Relaxed structures from a DFT study of an adlayer of acac on Al-terminated NiAl(100)

They can include metastable forms and reference structures, such as a clean host or a free molecule. Learned potentials proposed many of the starting structures, and made any amorphous part.

A slab (Al48C25H35Ni36O10), relaxed in rev-vdW-DF2 with the first 48 atoms held:
154
Lattice="10.3862 0 0 -3.9947 9.5872 0 0 0 27.5" pbc="T T F"
Al 1.997 0.4 6
Al 5.992 1.198 6
Al -0.399 1.997 6
Al 3.595 2.796 6
Al 7.59 3.595 6
Al 1.198 4.394 6
Al 5.193 5.193 6
Al -1.198 5.992 6
Al 2.796 6.791 6
Al 6.791 7.59 6
Al 0.399 8.389 6
Al 4.394 9.188 6
Ni 0 0 7.44
Ni 3.995 0.799 7.44
Ni 7.989 1.598 7.44
Ni 1.598 2.397 7.44
Ni 5.593 3.196 7.44
Ni -0.799 3.995 7.44
Ni 3.196 4.794 7.44
Ni 7.19 5.593 7.44
Ni 0.799 6.392 7.44
Ni 4.794 7.19 7.44
Ni -1.598 7.989 7.44
Ni 2.397 8.788 7.44
Al 1.997 0.4 8.881
Al 5.992 1.198 8.881
Al -0.399 1.997 8.881
Al 3.595 2.796 8.881
Al 7.59 3.595 8.881
Al 1.198 4.394 8.881
Al 5.193 5.193 8.881
Al -1.198 5.992 8.881
Al 2.796 6.791 8.881
Al 6.791 7.59 8.881
Al 0.399 8.389 8.881
Al 4.394 9.188 8.881
Ni 0 0 10.321
Ni 3.995 0.799 10.321
Ni 7.989 1.598 10.321
Ni 1.598 2.397 10.321
Ni 5.593 3.196 10.321
Ni -0.799 3.995 10.321
Ni 3.196 4.794 10.321
Ni 7.19 5.593 10.321
Ni 0.799 6.392 10.321
Ni 4.794 7.19 10.321
Ni -1.598 7.989 10.321
Ni 2.397 8.788 10.321
Al 1.987 0.408 11.725
Al 5.99 1.157 11.747
Al -0.388 1.99 11.739
Al 3.58 2.764 11.717
Al 7.609 3.618 11.708
Al 1.197 4.393 11.726
Al 5.191 5.223 11.731
Al -1.186 5.997 11.711
Al 2.82 6.811 11.74
Al 6.784 7.619 11.737
Al 0.396 8.364 11.75
Al 4.366 9.175 11.75
Ni 5.59 3.193 13.041
Ni 3.189 4.776 13.146
Ni -1.616 8.012 13.148
Ni 8.012 1.61 13.151
Ni -0.734 3.969 13.249
Ni 7.168 5.694 13.209
Ni 0.857 6.377 13.181
Ni 4.01 0.686 13.254
Ni 1.566 2.43 13.257
Ni 4.856 7.233 13.278
Ni 2.276 8.729 13.345
Ni 6.343 9.578 13.252
Al 7.561 3.601 14.429
Al -1.208 5.971 14.393
Al 2.002 0.444 14.465
Al 3.644 2.796 14.475
Al 5.21 5.157 14.546
Al 2.844 6.737 14.545
Al 5.984 1.244 14.565
Al 4.329 9.233 14.565
Al -0.418 2.005 14.671
Al 1.237 4.387 14.661
Al 6.801 7.629 14.811
Al 0.349 8.345 14.977
O -0.598 6.791 15.9
O 7.159 3.579 16.111
O -2.283 9.457 16.104
O 4.008 2.857 16.177
O 3.115 6.588 16.367
O 4.084 9.425 16.402
O -0.454 1.975 16.499
O 1.318 4.481 16.485
C 6.222 1.414 16.581
C 4.99 5.043 16.57
H -1.174 4.409 16.673
O 6.737 7.266 16.653
O 0.52 8.896 16.804
H 7.796 5.382 16.923
H 5.277 1.103 17.043
C 6.348 2.91 16.998
C 4.862 3.545 17.017
H 5.944 5.353 17.013
C 7.184 0.434 17.097
C 4.035 6.039 17.069
H 2.107 2.2 17.164
C -0.81 6.424 17.171
C -1.579 5.206 17.307
C 1.744 0.139 17.38
H 3.481 1.25 17.539
C 2.423 1.361 17.785
C -0.278 2.201 17.767
C 1.048 4.357 17.753
C 7.079 7.596 17.887
C 0.153 8.469 17.997
C -0.405 7.224 18.193
H 9.52 0.226 18.341
H 8.042 2.895 18.295
C 0.328 3.317 18.324
H -1.62 4.86 18.336
H 1.698 6.319 18.302
H 4.916 7.475 18.277
C -2.773 8.81 18.258
C 6.977 3.081 18.39
H 3.246 3.568 18.437
C 4.192 6.656 18.411
H 2.314 8.662 18.37
C 4.322 3.421 18.454
C 3.033 9.485 18.474
C 9.661 1.199 18.799
H 2.29 1.59 18.846
H 6.86 4.102 18.75
C 1.588 5.338 18.754
H 6.459 5.714 18.838
H 3.267 7.101 18.754
H 4.505 2.426 18.864
H 3.948 9.065 18.874
H 4.779 4.133 19.147
C 6.949 6.652 19.073
H 6.618 0.62 19.177
H 4.668 0.69 19.158
H 6.555 2.426 19.157
H 2.549 5.015 19.165
H 4.572 5.977 19.173
H -0.62 6.912 19.212
H 8.744 1.52 19.305
H -2.649 8.992 19.324
C 0.282 9.271 19.287
H 0.291 3.344 19.416
H -2.449 6.424 19.49
H 0.043 1.119 19.579
H 0.897 5.409 19.604
H -0.701 9.348 19.77
H 6.38 7.143 19.878
H 0.937 8.741 19.998

A slab (Al48C25H35Ni36O10), relaxed in rev-vdW-DF2 with the first 48 atoms held:
154
Lattice="10.3862 0 0 -3.9947 9.5872 0 0 0 27.5" pbc="T T F"
Al 1.997 0.4 6
Al 5.992 1.198 6
Al -0.399 1.997 6
Al 3.595 2.796 6
Al 7.59 3.595 6
Al 1.198 4.394 6
Al 5.193 5.193 6
Al -1.198 5.992 6
Al 2.796 6.791 6
Al 6.791 7.59 6
Al 0.399 8.389 6
Al 4.394 9.188 6
Ni 0 0 7.44
Ni 3.995 0.799 7.44
Ni 7.989 1.598 7.44
Ni 1.598 2.397 7.44
Ni 5.593 3.196 7.44
Ni -0.799 3.995 7.44
Ni 3.196 4.794 7.44
Ni 7.19 5.593 7.44
Ni 0.799 6.392 7.44
Ni 4.794 7.19 7.44
Ni -1.598 7.989 7.44
Ni 2.397 8.788 7.44
Al 1.997 0.4 8.881
Al 5.992 1.198 8.881
Al -0.399 1.997 8.881
Al 3.595 2.796 8.881
Al 7.59 3.595 8.881
Al 1.198 4.394 8.881
Al 5.193 5.193 8.881
Al -1.198 5.992 8.881
Al 2.796 6.791 8.881
Al 6.791 7.59 8.881
Al 0.399 8.389 8.881
Al 4.394 9.188 8.881
Ni 0 0 10.321
Ni 3.995 0.799 10.321
Ni 7.989 1.598 10.321
Ni 1.598 2.397 10.321
Ni 5.593 3.196 10.321
Ni -0.799 3.995 10.321
Ni 3.196 4.794 10.321
Ni 7.19 5.593 10.321
Ni 0.799 6.392 10.321
Ni 4.794 7.19 10.321
Ni -1.598 7.989 10.321
Ni 2.397 8.788 10.321
Al 6.026 1.216 11.743
Al -0.388 1.953 11.727
Al 3.564 2.775 11.7
Al 7.583 3.589 11.704
Al 1.185 4.39 11.7
Al 5.188 5.242 11.713
Al -1.21 5.981 11.746
Al 2.784 6.817 11.727
Al 2.014 0.357 11.754
Al 6.801 7.624 11.764
Al 0.387 8.398 11.765
Al 4.413 9.197 11.754
Ni 5.516 3.249 13.008
Ni 1.583 2.325 13.147
Ni -0.788 3.866 13.137
Ni 3.199 4.783 13.143
Ni 7.137 5.64 13.21
Ni 4.824 7.259 13.229
Ni 2.414 8.866 13.182
Ni 0.022 0.033 13.332
Ni 4.102 0.839 13.262
Ni 8.072 1.575 13.257
Ni 0.712 6.444 13.287
Ni -1.619 7.911 13.31
Al 7.583 3.627 14.402
Al 1.221 4.409 14.379
Al 2.784 6.832 14.446
Al 3.594 2.817 14.537
Al 5.136 5.223 14.541
Al 2.066 0.392 14.555
Al -1.246 5.789 14.59
Al 6.069 1.366 14.705
Al 0.445 8.46 14.653
Al 4.402 9.203 14.682
Al 6.762 7.593 14.762
Al -0.344 2.03 14.929
O 6.641 2.976 15.766
O 0.774 3.477 15.892
H -1.269 7.258 15.983
O 2.875 7.005 16.232
O 1.871 0.267 16.299
O 3.821 2.758 16.292
O -1.596 4.927 16.336
O 6.143 0.794 16.457
C 5.188 4.836 16.482
O 0.522 8.642 16.526
O 6.642 7.386 16.602
C 4.093 9.005 16.721
O 9.628 1.583 16.759
C 6.084 3.675 16.855
H 2.794 4.921 16.916
H 1.265 5.779 16.962
C -0.888 6.948 16.97
C 4.597 3.578 17.096
H 5.256 5.721 17.102
C 3.491 7.715 17.098
C 7.002 0.301 17.234
C 1.083 3.709 17.159
H 5.007 9.146 17.31
C 1.814 4.939 17.405
C -1.202 5.673 17.351
C -0.012 7.893 17.447
C 1.981 0.141 17.584
H 7.929 3.186 17.762
H 3.946 0.872 17.857
C -0.245 1.841 17.934
C 6.883 7.721 17.852
C 7.007 3.702 18.038
H 2.685 2.033 18.086
C 0.652 2.874 18.149
C 2.948 1.001 18.294
H 7.244 4.725 18.303
C -2.765 8.799 18.297
H 1.949 5.124 18.474
H 3.806 6.167 18.542
C 3.51 7.218 18.506
C 4.268 3.594 18.592
C 6.756 0.624 18.68
H 5.732 6.068 18.749
H 5.708 0.92 18.796
H 3.203 3.688 18.802
C -0.973 5.207 18.768
H 7.343 1.502 18.945
H 6.585 3.233 18.935
H -1.219 4.165 18.941
C 0.312 8.007 18.905
H 0.077 5.35 19.036
C 6.418 6.862 19.017
H 2.517 7.273 18.964
H 9.239 0.199 19.095
H 4.616 2.685 19.102
H 4.771 4.436 19.082
H 4.186 7.808 19.122
H 0.931 8.868 19.136
C 9.683 1.187 19.221
H 0.968 3.086 19.17
H 0.822 7.104 19.263
H 2.951 0.824 19.379
H -2.655 8.857 19.381
H 3.021 9.422 19.39
H -1.537 5.832 19.474
H 7.276 6.397 19.518
H -0.621 8.068 19.48
H 8.961 1.839 19.743
H 5.949 7.492 19.786
H 0.163 1.095 19.889

A slab (Al48C25H35Ni36O10), relaxed in rev-vdW-DF2 with the first 48 atoms held:
154
Lattice="10.3862 0 0 -3.9947 9.5872 0 0 0 27.5" pbc="T T F"
Al 1.997 0.4 6
Al 5.992 1.198 6
Al -0.399 1.997 6
Al 3.595 2.796 6
Al 7.59 3.595 6
Al 1.198 4.394 6
Al 5.193 5.193 6
Al -1.198 5.992 6
Al 2.796 6.791 6
Al 6.791 7.59 6
Al 0.399 8.389 6
Al 4.394 9.188 6
Ni 0 0 7.44
Ni 3.995 0.799 7.44
Ni 7.989 1.598 7.44
Ni 1.598 2.397 7.44
Ni 5.593 3.196 7.44
Ni -0.799 3.995 7.44
Ni 3.196 4.794 7.44
Ni 7.19 5.593 7.44
Ni 0.799 6.392 7.44
Ni 4.794 7.19 7.44
Ni -1.598 7.989 7.44
Ni 2.397 8.788 7.44
Al 1.997 0.4 8.881
Al 5.992 1.198 8.881
Al -0.399 1.997 8.881
Al 3.595 2.796 8.881
Al 7.59 3.595 8.881
Al 1.198 4.394 8.881
Al 5.193 5.193 8.881
Al -1.198 5.992 8.881
Al 2.796 6.791 8.881
Al 6.791 7.59 8.881
Al 0.399 8.389 8.881
Al 4.394 9.188 8.881
Ni 0 0 10.321
Ni 3.995 0.799 10.321
Ni 7.989 1.598 10.321
Ni 1.598 2.397 10.321
Ni 5.593 3.196 10.321
Ni -0.799 3.995 10.321
Ni 3.196 4.794 10.321
Ni 7.19 5.593 10.321
Ni 0.799 6.392 10.321
Ni 4.794 7.19 10.321
Ni -1.598 7.989 10.321
Ni 2.397 8.788 10.321
Al 1.967 0.395 11.715
Al 5.995 1.18 11.731
Al 3.552 2.797 11.694
Al 1.177 4.394 11.745
Al 2.835 6.771 11.708
Al 0.41 8.39 11.698
Al 4.428 9.182 11.723
Al -0.45 2.003 11.754
Al 7.585 3.626 11.758
Al 5.24 5.212 11.775
Al -1.201 5.979 11.774
Al 6.824 7.589 11.779
Ni 2.463 8.737 13.006
Ni 3.995 0.8 13.128
Ni 5.528 3.131 13.065
Ni 7.902 1.593 13.207
Ni 1.442 2.367 13.234
Ni 3.223 4.815 13.178
Ni 0.848 6.452 13.216
Ni -1.524 8.011 13.162
Ni 6.348 9.57 13.228
Ni -0.83 4.001 13.308
Ni 4.903 7.202 13.279
Ni 7.279 5.716 13.452
Al 3.462 2.811 14.43
Al 2.015 0.39 14.453
Al 7.497 3.557 14.531
Al 1.215 4.427 14.531
Al 2.872 6.791 14.53
Al 0.605 8.51 14.524
Al 5.188 5.123 14.633
Al 4.303 9.221 14.562
Al -0.457 1.959 14.71
Al -1.067 6.2 14.686
Al 6.746 7.641 14.936
Al 5.725 1.503 14.973
O 1.398 9.479 15.914
O 4.211 2.334 16.017
O -2.567 9.052 15.974
O 6.78 2.718 16.086
H -1.101 4.296 16.091
O 1.204 4.112 16.282
O 2.703 6.942 16.265
O -0.791 6.739 16.501
C 3.827 9.169 16.472
O -0.431 1.77 16.56
C 5.136 4.551 16.575
H 7.677 4.902 16.602
O 6.295 7.048 16.711
C 2.389 9.299 16.943
C 4.58 3.24 17.041
C -1.692 4.654 16.951
H 8.541 0.083 17.107
H 2.369 1.56 17.106
C 6.062 3.453 17.109
C 3.088 7.989 17.083
H 4.938 5.389 17.233
H 3.639 0.344 17.275
C -2.305 9.185 17.266
C -1.103 5.897 17.468
C 2.64 0.635 17.625
C 1.135 4.14 17.57
H 8.67 3.852 17.669
C -0.184 2.023 17.813
H 5.616 1.42 17.937
H 2.836 5.288 17.903
C 6.642 7.345 17.923
H 1.363 6.2 17.97
C 6 0.441 18.194
C -2.891 8.397 18.215
H 2.812 3.04 18.294
C 0.525 3.119 18.296
C 1.809 5.249 18.267
C 3.891 3.111 18.381
H 7.499 2.655 18.465
C 6.709 3.406 18.487
C 3.385 7.631 18.529
H 9.534 0.095 18.579
H 3.903 6.678 18.587
H 2.671 0.779 18.707
H 1.24 9.476 18.749
H 7.144 4.352 18.807
C -0.981 6.006 18.847
H 6.864 0.58 18.851
C 9.648 1.129 18.902
H 4.224 2.225 18.937
H 5.543 5.729 18.948
H 4.114 3.992 18.995
H 4.025 8.392 18.987
C 6.196 6.575 19.145
H 2.471 7.568 19.136
H 8.669 1.493 19.248
H 6.004 3.092 19.264
O -0.102 8.157 19.317
H -2.619 8.582 19.251
H 0.598 3.204 19.381
H -1.265 5.088 19.364
H 1.782 5.133 19.358
H 7.1 6.218 19.658
C -0.474 7.034 19.698
H -0.064 1.147 19.77
H 5.692 7.263 19.839
C -0.379 6.704 21.185
H 0.681 6.539 21.442
H -0.948 5.81 21.476
H -0.719 7.569 21.772

A slab (Al48C25H35Ni36O10), relaxed in rev-vdW-DF2 with the first 48 atoms held:
154
Lattice="10.3862 0 0 -3.9947 9.5872 0 0 0 27.5" pbc="T T F"
Al 1.997 0.4 6
Al 5.992 1.198 6
Al -0.399 1.997 6
Al 3.595 2.796 6
Al 7.59 3.595 6
Al 1.198 4.394 6
Al 5.193 5.193 6
Al -1.198 5.992 6
Al 2.796 6.791 6
Al 6.791 7.59 6
Al 0.399 8.389 6
Al 4.394 9.188 6
Ni 0 0 7.44
Ni 3.995 0.799 7.44
Ni 7.989 1.598 7.44
Ni 1.598 2.397 7.44
Ni 5.593 3.196 7.44
Ni -0.799 3.995 7.44
Ni 3.196 4.794 7.44
Ni 7.19 5.593 7.44
Ni 0.799 6.392 7.44
Ni 4.794 7.19 7.44
Ni -1.598 7.989 7.44
Ni 2.397 8.788 7.44
Al 1.997 0.4 8.881
Al 5.992 1.198 8.881
Al -0.399 1.997 8.881
Al 3.595 2.796 8.881
Al 7.59 3.595 8.881
Al 1.198 4.394 8.881
Al 5.193 5.193 8.881
Al -1.198 5.992 8.881
Al 2.796 6.791 8.881
Al 6.791 7.59 8.881
Al 0.399 8.389 8.881
Al 4.394 9.188 8.881
Ni 0 0 10.321
Ni 3.995 0.799 10.321
Ni 7.989 1.598 10.321
Ni 1.598 2.397 10.321
Ni 5.593 3.196 10.321
Ni -0.799 3.995 10.321
Ni 3.196 4.794 10.321
Ni 7.19 5.593 10.321
Ni 0.799 6.392 10.321
Ni 4.794 7.19 10.321
Ni -1.598 7.989 10.321
Ni 2.397 8.788 10.321
Al 1.992 0.413 11.708
Al 6.005 1.177 11.747
Al 3.564 2.777 11.709
Al 7.592 3.618 11.747
Al 1.183 4.406 11.749
Al -1.185 5.981 11.732
Al 2.832 6.783 11.712
Al 6.795 7.596 11.738
Al 4.398 9.184 11.736
Al -0.437 1.997 11.753
Al 5.213 5.205 11.752
Al 0.395 8.392 11.757
Ni 5.557 3.165 13.071
Ni -1.624 7.994 13.086
Ni 2.428 8.727 13.079
Ni 4.048 0.791 13.153
Ni 7.909 1.609 13.233
Ni 3.209 4.767 13.188
Ni 0.881 6.49 13.211
Ni -3.989 9.583 13.193
Ni 1.448 2.39 13.271
Ni -0.799 3.976 13.282
Ni 7.203 5.691 13.338
Ni 4.892 7.194 13.253
Al 2.083 0.386 14.414
Al 3.491 2.782 14.454
Al 7.565 3.636 14.541
Al -1.119 6.088 14.451
Al 2.9 6.757 14.508
Al 4.392 9.204 14.495
Al 1.208 4.431 14.563
Al 5.184 5.138 14.619
Al -0.475 1.986 14.745
Al 5.835 1.616 14.94
Al 6.803 7.654 14.851
Al 0.806 8.103 15.826
O 5.882 0.054 15.857
O 4.31 2.346 16.035
O -2.493 9.156 15.951
O 6.869 2.858 16.116
O -0.529 6.76 16.102
O 1.159 4.296 16.327
O 2.408 7.161 16.263
C 4.172 8.982 16.43
H -1.327 4.306 16.522
O -0.556 1.891 16.601
C 5.155 4.621 16.573
O 6.449 7.098 16.649
H 7.623 5.35 16.735
H 1.949 1.947 16.911
C 2.837 9.462 16.922
C 4.644 3.289 17.041
H 5.037 9.243 17.032
C 6.112 3.556 17.126
C 3.211 8.034 17.089
C -1.783 5.078 17.164
H 4.929 5.456 17.232
C -2.485 9.502 17.225
C -0.929 6.237 17.3
H 3.305 0.934 17.416
O 0.395 8.703 17.533
C 2.236 1.119 17.575
C 0.993 4.348 17.62
C -0.419 2.27 17.854
H 2.811 5.331 17.887
C 6.682 7.51 17.863
H 5.582 1.146 18.046
C 6.595 0.749 18.095
H 7.312 1.551 18.067
H -1.912 4.662 18.151
C -3.073 8.704 18.165
H 2.868 3.205 18.284
C 0.238 3.401 18.313
C 3.948 3.172 18.373
C 1.847 5.276 18.39
H 1.423 6.281 18.413
H 7.721 3.188 18.529
C 6.69 3.533 18.541
C -0.698 6.874 18.505
C 3.481 7.615 18.509
H 2.054 1.388 18.618
H 3.918 6.623 18.573
C -0.08 8.103 18.603
H 9.109 0.424 18.669
H 4.218 2.248 18.906
H 5.6 5.929 18.933
H 4.201 8.314 18.945
C 9.506 1.379 19
H 4.248 4.013 19.009
H 6.683 4.508 19.013
H 6.7 0.224 19.052
C 6.334 6.713 19.093
H 2.58 7.631 19.136
H 6.139 2.856 19.202
H -2.957 8.98 19.21
H 0.243 3.521 19.399
H 1.979 4.949 19.432
H -1.036 6.367 19.41
H 7.255 6.263 19.496
H 8.745 1.883 19.614
H -0.028 1.186 19.669
H 3.633 0.254 19.842
H 5.958 7.392 19.872
C 0.042 8.819 19.916
H 1.094 8.924 20.23
H -0.502 8.281 20.705

A slab (Al48C25H35Ni36O10), relaxed in rev-vdW-DF2 with the first 48 atoms held:
154
Lattice="10.3862 0 0 -3.9947 9.5872 0 0 0 27.5" pbc="T T F"
Al 1.997 0.4 6
Al 5.992 1.198 6
Al -0.399 1.997 6
Al 3.595 2.796 6
Al 7.59 3.595 6
Al 1.198 4.394 6
Al 5.193 5.193 6
Al -1.198 5.992 6
Al 2.796 6.791 6
Al 6.791 7.59 6
Al 0.399 8.389 6
Al 4.394 9.188 6
Ni 0 0 7.44
Ni 3.995 0.799 7.44
Ni 7.989 1.598 7.44
Ni 1.598 2.397 7.44
Ni 5.593 3.196 7.44
Ni -0.799 3.995 7.44
Ni 3.196 4.794 7.44
Ni 7.19 5.593 7.44
Ni 0.799 6.392 7.44
Ni 4.794 7.19 7.44
Ni -1.598 7.989 7.44
Ni 2.397 8.788 7.44
Al 1.997 0.4 8.881
Al 5.992 1.198 8.881
Al -0.399 1.997 8.881
Al 3.595 2.796 8.881
Al 7.59 3.595 8.881
Al 1.198 4.394 8.881
Al 5.193 5.193 8.881
Al -1.198 5.992 8.881
Al 2.796 6.791 8.881
Al 6.791 7.59 8.881
Al 0.399 8.389 8.881
Al 4.394 9.188 8.881
Ni 0 0 10.321
Ni 3.995 0.799 10.321
Ni 7.989 1.598 10.321
Ni 1.598 2.397 10.321
Ni 5.593 3.196 10.321
Ni -0.799 3.995 10.321
Ni 3.196 4.794 10.321
Ni 7.19 5.593 10.321
Ni 0.799 6.392 10.321
Ni 4.794 7.19 10.321
Ni -1.598 7.989 10.321
Ni 2.397 8.788 10.321
Al 1.992 0.412 11.708
Al 6.005 1.177 11.746
Al 3.564 2.777 11.709
Al 7.593 3.617 11.747
Al 1.182 4.406 11.75
Al -1.185 5.98 11.732
Al 2.832 6.783 11.712
Al 6.796 7.595 11.739
Al 4.399 9.182 11.736
Al -0.436 1.996 11.753
Al 5.214 5.204 11.752
Al 0.396 8.392 11.757
Ni 5.557 3.163 13.072
Ni -1.623 7.991 13.087
Ni 2.43 8.728 13.079
Ni 4.047 0.792 13.151
Ni 7.909 1.605 13.233
Ni 3.209 4.765 13.188
Ni 0.88 6.494 13.216
Ni -3.988 9.581 13.193
Ni 1.45 2.389 13.269
Ni -0.799 3.972 13.283
Ni 7.204 5.686 13.339
Ni 4.894 7.191 13.253
Al 2.083 0.384 14.414
Al 3.492 2.781 14.455
Al 7.565 3.63 14.542
Al -1.119 6.084 14.453
Al 2.902 6.754 14.507
Al 4.394 9.201 14.495
Al 1.208 4.43 14.562
Al 5.185 5.133 14.621
Al -0.472 1.982 14.744
Al 5.835 1.606 14.938
Al 6.805 7.651 14.851
Al 0.809 8.09 15.831
O 5.879 0.045 15.859
O 4.31 2.34 16.035
O -2.491 9.149 15.95
O 6.869 2.848 16.115
O -0.531 6.752 16.107
O 1.16 4.287 16.325
O 2.413 7.152 16.263
C 4.173 8.976 16.43
H -1.324 4.297 16.523
O -0.551 1.883 16.6
C 5.157 4.613 16.574
O 6.451 7.09 16.648
H 7.624 5.339 16.737
H 1.961 1.935 16.917
C 2.837 9.454 16.923
C 4.645 3.281 17.042
H 5.038 9.239 17.032
C 6.114 3.546 17.126
C 3.214 8.027 17.089
C -1.782 5.067 17.166
H 4.933 5.448 17.233
C -2.478 9.491 17.225
C -0.93 6.226 17.304
H 3.315 0.918 17.419
O 0.402 8.686 17.541
C 2.246 1.105 17.579
C 0.999 4.337 17.618
C -0.411 2.259 17.853
H 2.817 5.32 17.885
C 6.686 7.5 17.863
H 5.583 1.138 18.048
C 6.595 0.738 18.098
H 7.314 1.538 18.074
H -1.909 4.65 18.153
C -3.066 8.693 18.165
H 2.87 3.195 18.288
C 0.247 3.389 18.312
C 3.95 3.163 18.375
C 1.853 5.267 18.386
H 1.429 6.272 18.404
H 7.723 3.176 18.528
C 6.692 3.523 18.541
C -0.695 6.859 18.511
C 3.486 7.606 18.508
H 2.065 1.372 18.623
H 3.924 6.614 18.57
C -0.073 8.086 18.61
H 9.114 0.413 18.667
H 4.222 2.239 18.907
H 5.604 5.918 18.932
H 4.205 8.305 18.945
C 9.513 1.367 18.998
H 4.251 4.005 19.011
H 6.687 4.497 19.014
H 6.697 0.21 19.054
C 6.338 6.703 19.093
H 2.585 7.62 19.136
H 6.141 2.846 19.202
H -2.948 8.966 19.21
H 0.254 3.507 19.399
H 1.982 4.945 19.43
H -1.031 6.35 19.414
H 7.259 6.253 19.495
H 8.752 1.873 19.613
H -0.022 1.173 19.668
H 3.65 0.238 19.851
H 5.962 7.381 19.872
C 0.052 8.8 19.924
H 1.105 8.897 20.241
H -0.496 8.265 20.712

A slab (Al48C25H35Ni36O10), relaxed in rev-vdW-DF2 with the first 48 atoms held:
154
Lattice="10.3862 0 0 -3.9947 9.5872 0 0 0 27.5" pbc="T T F"
Al 1.997 0.4 6
Al 5.992 1.198 6
Al -0.399 1.997 6
Al 3.595 2.796 6
Al 7.59 3.595 6
Al 1.198 4.394 6
Al 5.193 5.193 6
Al -1.198 5.992 6
Al 2.796 6.791 6
Al 6.791 7.59 6
Al 0.399 8.389 6
Al 4.394 9.188 6
Ni 0 0 7.44
Ni 3.995 0.799 7.44
Ni 7.989 1.598 7.44
Ni 1.598 2.397 7.44
Ni 5.593 3.196 7.44
Ni -0.799 3.995 7.44
Ni 3.196 4.794 7.44
Ni 7.19 5.593 7.44
Ni 0.799 6.392 7.44
Ni 4.794 7.19 7.44
Ni -1.598 7.989 7.44
Ni 2.397 8.788 7.44
Al 1.997 0.4 8.881
Al 5.992 1.198 8.881
Al -0.399 1.997 8.881
Al 3.595 2.796 8.881
Al 7.59 3.595 8.881
Al 1.198 4.394 8.881
Al 5.193 5.193 8.881
Al -1.198 5.992 8.881
Al 2.796 6.791 8.881
Al 6.791 7.59 8.881
Al 0.399 8.389 8.881
Al 4.394 9.188 8.881
Ni 0 0 10.321
Ni 3.995 0.799 10.321
Ni 7.989 1.598 10.321
Ni 1.598 2.397 10.321
Ni 5.593 3.196 10.321
Ni -0.799 3.995 10.321
Ni 3.196 4.794 10.321
Ni 7.19 5.593 10.321
Ni 0.799 6.392 10.321
Ni 4.794 7.19 10.321
Ni -1.598 7.989 10.321
Ni 2.397 8.788 10.321
Al 1.983 0.402 11.711
Al 6.005 1.189 11.732
Al 3.555 2.788 11.698
Al 7.587 3.613 11.742
Al 1.186 4.383 11.733
Al -1.189 5.973 11.731
Al 2.843 6.814 11.713
Al 4.405 9.176 11.747
Al -0.431 1.986 11.754
Al 5.225 5.217 11.762
Al 6.787 7.591 11.752
Al 0.398 8.392 11.781
Ni 4.039 0.826 13.131
Ni 5.528 3.156 13.054
Ni 0.902 6.404 13.111
Ni -1.634 7.986 13.081
Ni 2.422 8.804 13.105
Ni 7.948 1.583 13.2
Ni 1.467 2.357 13.246
Ni 3.216 4.817 13.166
Ni -0.822 3.968 13.256
Ni 4.895 7.214 13.311
Ni 6.378 9.572 13.257
Ni 7.254 5.661 13.353
Al 2.102 0.361 14.43
Al 3.479 2.821 14.444
Al 7.487 3.534 14.5
Al 1.219 4.424 14.533
Al -1.035 6.165 14.483
Al 2.851 6.823 14.509
Al 5.185 5.145 14.614
Al 4.342 9.233 14.571
Al -0.402 1.975 14.785
Al 6.823 7.624 14.853
Al 5.698 1.42 14.98
H -1.277 4.277 15.874
O 4.233 2.349 16.026
O 6.797 2.717 16.048
O -2.342 9.067 15.99
O 5.558 0.008 16.209
O -0.325 6.544 16.199
O 1.298 4.237 16.26
O 2.492 7.179 16.325
Al 0.814 7.928 16.423
C 5.18 4.572 16.544
C 4.008 9.188 16.522
O -0.407 1.863 16.607
H 7.837 5.298 16.673
O 6.473 7.048 16.66
C -1.626 4.726 16.821
C 4.623 3.265 17.033
H 2.091 1.827 17.081
C 6.107 3.472 17.071
H 4.872 9.539 17.08
H 5.016 5.406 17.22
C 3.239 8.09 17.177
C 2.667 9.482 17.151
C -0.503 5.563 17.318
C -2.343 9.373 17.272
H 3.472 0.796 17.49
H 8.607 3.891 17.479
C 0.774 4.633 17.495
C 2.407 0.961 17.679
H 2.788 5.263 17.788
C -0.217 2.278 17.867
C 6.728 7.417 17.876
O 0.301 8.246 18.094
C -2.975 8.58 18.189
H 5.774 1.444 18.292
H 2.833 3.22 18.253
C 0.314 3.446 18.286
C 1.843 5.362 18.314
H 7.587 2.74 18.434
C 3.915 3.195 18.365
C 6.792 3.486 18.431
H 1.613 6.412 18.42
C 6.377 0.559 18.466
H 4.042 6.601 18.516
C 3.631 7.606 18.545
C -0.775 6.221 18.631
H 9.389 0.394 18.695
H 2.258 1.17 18.742
H 7.24 4.442 18.685
H 4.181 2.296 18.941
H 5.707 5.757 18.916
H 4.393 8.286 18.938
H 7.291 0.846 18.985
C 9.752 1.366 19.022
H 4.196 4.066 18.97
C -0.34 7.446 18.964
C 6.379 6.593 19.093
H 1.8 9.482 19.116
H 6.102 3.223 19.242
H -2.861 8.835 19.239
H 1.942 4.958 19.332
H 2.797 7.612 19.26
H 0.358 3.572 19.371
H -1.202 5.573 19.398
H 7.319 6.207 19.507
H 8.97 1.851 19.625
H 0.215 1.195 19.699
H 5.95 7.247 19.864
C -0.455 8.021 20.345
H -0.847 9.05 20.312
H 0.543 8.079 20.813
H -1.101 7.407 20.988
